DFT results

Compound; Method; Remark; Reaction enthalpy at 298 K [kJ/mol]; Gibbs energy of reaction at 100 °C and 1 bar [kJ/mol]; Gibbs energy of reaction at 200 °C and 1 bar [kJ/mol]; Gibbs energy of reaction at 300 °C and 1 bar [kJ/mol]; Gibbs energy of reaction at 400 °C and 1 bar [kJ/mol]
gas-phase ligand-exchange reaction IrF6 + Al(CH3)2Cl → IrClF5 + Al(CH3)2F; ωB97M-V//ωB97X-D3(BJ); "not checked against measurements; strong spin-orbit coupling is left out"; -52.7; -59.6; -61.4; -63.3; -65.2